At the r2SCAN level, the bismuth iridium oxide BiIrO4 [P2_1/c, #14] (remark: the magnetic order is undecided) shows a net magnetic moment μ of 0.00 μ_B/atom.
At the r²SCAN+rVV10 level, BiK2TeS [P-1, #2] shows a net magnetic moment μ of 0.00 μ_B/atom.